DFT results

β-Si3N4, Os substituting for Si, charge +2, spin 1, about Cs symmetry, nucleus: N with 2 Si at 1.76 to 1.79 Å and 1 Os at 1.86 Å, 1.86 Å from the atom with the most spin, mean of 2 alike by PBEsol on HSE06 geometries (remark: the ground state is unsure) => isotropic ¹⁴N hyperfine coupling a 0.83 MHz, axial ¹⁴N hyperfine coupling b (A∥ = a + 2b) 4.16 MHz, net spin on the atom (in its Voronoi cell) 0.210 electrons
wurtzite AlN [P63mc], Ge on Al's site next to Ge on Al's site, charge -1, spin 1/2, about Cs symmetry, nucleus: N with 3 Al at 1.86 to 1.89 Å and 1 Ge at 2.03 Å, 4.34 Å from the atom with the most spin, mean of 2 alike by DD-PBE0 on HSE06 geometries (remark: this charge is never the stable one) => isotropic ¹⁴N hyperfine coupling a 18.8 MHz, axial ¹⁴N hyperfine coupling b (A∥ = a + 2b) 1.85 MHz, quadrupole coupling eQVzz/h of ¹⁴N 1.18 MHz, net spin on the atom (in its Voronoi cell) 0.040 electrons